Calculated properties

crystal & system & method & remark & additional specific resistance due to the solute [fΩ m²] & resistance-area product [fΩ m²] & mean electron reflection probability [%] & conductance per area from the Landauer formula [×10¹⁵ S/m²] \\
\hline
Ni at the Σ3(111)[1-10] coherent twin boundary in fcc Rh & substituting for Rh, 1.33 solute atoms per nm² & PBEsol + Landauer transport & the same calculation in r2SCAN missed its lab check on pure metals' clean boundaries; what a magnetic solute adds depends strongly on the functional; the functionals differ on the solute's moment; may not be converged; its magnetic state is unsure & 0.0307 & 0.109 & 19.3 & 1.775 \\